DFT results

[r²SCAN+U] CaCoO(AsO4) (space group P212121): bulk modulus = 83 GPa
[r²SCAN+rVV10 with HSE06 band edges] NaBr(110) on Bi2O2Se(103) (remark: this method missed its lab check): conduction offset (film less substrate) = 3.21 eV